Q: What does DFT (PBEsol) give for monoclinic V3WCr (C2/m)?
A: The lowest zone-center optical phonon frequency (negative if imaginary) is 100.0 cm^-1.